LDA gives the CoPRh (101) surface [P4/nmm] (9.0 Å slab) (remark: doubtful: it includes the strain energy of another functional's geometry) a surface energy of 2.7 J/m2. GGA-PBEsol gives the GeIrPd (100) surface [P4/nmm] (9.6 Å slab) a surface energy of 1.6 J/m2. HSE predicts that the Cr₃V₅ (110) surface [P4/mmm] (10.2 Å slab) (remark: doubtful: it includes the strain energy of another functional's geometry) has a surface energy of 3.0 J/m2. r²SCAN gives the Co₄Ga₃Zn (110) surface [P4/mmm] (6.0 Å slab) (remark: doubtful) a surface energy of 1.6 J/m2. LDA predicts that the (11-20) surface of wurtzite CdO [P63mc] (9.1 Å film) (remark: doubtful: it includes the strain energy of another functional's geometry) has a surface energy of 1.0 J/m2. In the lab, CdO (Fm-3m) shows a mean surface energy of 0.5 J/m² (rough surface enthalpy from heat of dissolution of powder, heat of solution calorimetry). r2SCAN+D3(BJ) gives the NOY₂ (112̄0) surface [R3̄m] (10.2 Å slab) (remark: doubtful: it includes the strain energy of another functional's geometry) a surface energy of 2.2 J/m2. LDA gives the Pd₂Sn₃Y₃ (101̄0) surface [P6̄2m] (19.6 Å slab) (remark: doubtful: it includes the strain energy of another functional's geometry) a surface energy of 1.5 J/m2. MACE-MPA-0 (machine-learned potential) gives the BaCeN₂ (112̄0) surface [P6₃/mmc] (3.6 Å slab) (remark: doubtful) a surface energy of 0.3 J/m2.